Density: theory against experiment

Gd3Al5O12 garnet. In the lab it is 5.97 g/cm³ (garnet, theoretical (X-ray) density) and 5.95 g/cm³ (garnet). Calculations give 5.78 g/cm³ with BEEF-vdW, 5.98 g/cm³ with r2SCAN and 6.015 g/cm³ with PBEsol.

defect chalcopyrite HgGa2S4. Experiment gives 5 g/cm³ (defect chalcopyrite). Calculations give 4.689 g/cm³ with PBE, 4.85 g/cm³ with r2SCAN and 5.005 g/cm³ with PBEsol.

Pt5Al3 (Pbam). Experiment gives 15.342 g/cm³ (X-ray). Calculations give 15.24 g/cm³ with PBEsol, 14.74 g/cm³ with PBE and 15.09 g/cm³ with r2SCAN.

Ca2BN2H (Pnma). Experiment gives 2.365 g/cm³ (orthorhombic, calculated from X-ray cell). Calculations give 2.39 g/cm³ with r2SCAN.

InI (Cmcm). In the lab it is 5310 kg/m³, or 5.31 g/cm³. Calculations give 5.199 g/cm³ with HSE06, 5.12 g/cm³ with PBE and 5.3 g/cm³ with r2SCAN.

A15 Nb3Ge (Pm-3n). In the lab it is 8.47 g/cm³ (β-W type, X-ray density). Calculations give 8.56 g/cm³ with r2SCAN, 8.782 g/cm³ with PBEsol and 8.489 g/cm³ with PBE.

CaCO3·6H2O (C2/c). Experiment gives 1.83 g/cm³ (single crystal, 153 K, X-ray density, X-ray diffraction), 1.8 g/cm³ (ikaite) and 1.82 g/cm³ (ikaite, directly measured). Calculations give 1.92 g/cm³ with r2SCAN+D3 and 1.93 g/cm³ with r2SCAN+rVV10.

RhSbSe (P213). In the lab it is 8.56 g/cm³ (pyrite type, 298 K, ordered, X-ray density). Calculations give 8.24 g/cm³ with PBE, 8.54 g/cm³ with HSE06 and 8.36 g/cm³ with r2SCAN.